Simulation summary

Task: estimate the r2SCAN+rVV10 result for SrCa2PuSe4 (space group P2/m).
Answer: abs(m_spin) on Pu (SOC) 5.09 μB and total m_s (with SOC) 5.80 μB per formula unit

Task: estimate the r²SCAN result for YbHfRh2 (space group P4/mmm).
Answer: abs(m_spin) on Yb (SOC) 0.22 μB and total m_s (with SOC) 0.23 μB per formula unit